Q: What does BEEF-vdW give for LiMnOP in Pmma?
A: The theoretical band gap is 0.00 eV.

Task: estimate the AK13 result for Cd2HgZn2Se5 in R3m.
Answer: theoretical smallest direct gap 1.386 eV

Q: What does HSE06 hybrid DFT give for CdPbSe₃Sn in I4mm?
A: The density of states within about 0.2 eV of the Fermi level is 0.034 states/eV per atom.

Q: What does r2SCAN meta-GGA give for Al₄Co₂TaTi in Pmm2 (+0.75% biaxial strain in the (010) plane)?
A: The volume is 14.1 Å³ per atom.

Task: estimate the HISS result for Co₆Ge₆Ti in P6/mmm.
Answer: density of states within about 0.4 eV of the Fermi level 0.250 states/eV per atom

Task: estimate the GAM result for Fe₂MnPd₂Pt in P2/m (remark: not the ground state).
Answer: density of states within about 0.2 eV of the Fermi level 0.685 states/eV per atom, spin polarisation near the Fermi level -57.90 % and largest spin moment on one atom 3.896 μB

Task: estimate the HSE12s result for HfRh₅ in Cmmm (-1% biaxial strain in the (001) plane).
Answer: theoretical band gap 0.00 eV

Task: estimate the HSE06+D3 result for Mg2CdSn3O6 in Cm.
Answer: lattice constant a 14.32 Å, lattice constant b 5.404 Å, lattice constant c 5.426 Å, density 4.944 g/cm³, mean distance to the nearest neighbour 2.057 Å and β of the conventional cell 101.2 °